transition-state theory on optB88-vdW//r2SCAN+rVV10 predicts that the reaction SiMe3(OMe) → C4H11OSi* + H* (by C-H scission, with the H going to the surface's N; SiMe3(OMe) = methoxytrimethylsilane) on clean TiN(100) surface (1.16 nm² surface unit cell, gas-phase pressure of 10 Pa) (remark: r2SCAN+rVV10 missed its lab check on sticking probabilities; with estimated vibrations) has a log10 of the rate constant of the reaction from the adsorbed state in s⁻¹ (250 °C) of 3.4. transition-state theory on optB88-vdW//r2SCAN+rVV10 gives the reaction N-H* + MoO2Cl2 → N-MoO2Cl* + HCl at a full inhibitor layer of 1,2-ethanedithiol (bound by ethanedithiol + NH2* → C2H5S2* + NH3; 3.4 per nm²), less one molecule per cell, on NH2/NH-terminated amorphous Si3N4 (4.3 NH2/nm², 4.3 NH/nm²) (1.16 nm² surface unit cell, gas-phase pressure of 10 Pa) (remark: not checked against measurements; an unconfirmed saddle; its edge-sharing tetrahedra may be unusually reactive; one patch of a glass that a learned potential made; the reference layer relaxed to a lower form; the slab has a lower form; with estimated vibrations) a log10 of the rate constant of the reaction from the adsorbed state in s⁻¹ (400 °C) of 5.7. transition-state theory on optB88-vdW//r2SCAN+rVV10 gives the reaction O-H* + RuO4 → O-RuO3(OH)* at a full inhibitor layer of trimethoxy(phenyl)silane (bound by SiPh(OMe)3 + H* → SiC8H11O2* + CH4O; 2.1 per nm²), less one molecule per cell, on a-SiO2 (4.1 OH/nm²) (1.45 nm² surface unit cell, gas-phase pressure of 10 Pa) (remark: not checked against measurements; a lower path may exist; one patch of a glass that a learned potential made; the reference layer relaxed to a lower form; the slab has a lower form; with estimated vibrations) a log10 of the rate constant of the reaction from the adsorbed state in s⁻¹ (250 °C) of -1.8. transition-state theory on optB88-vdW//r2SCAN+rVV10 gives the reaction O-H* + Ru(tmm)(CO)3 → O-Ru(CO)3(tmm·H)* (Ru(tmm)(CO)3 = tricarbonyl(trimethylenemethane)ruthenium) on 4H-SiC(0001), with one OH on each top Si atom (0.98 nm² cell, gas at 10 Pa) (remark: r2SCAN+rVV10 missed its lab check on sticking probabilities; on the hexagonally stacked one of this polytype's two terraces; with estimated vibrations) a log10 of the rate constant of the reaction from the adsorbed state in s⁻¹ (250 °C) of -4.7.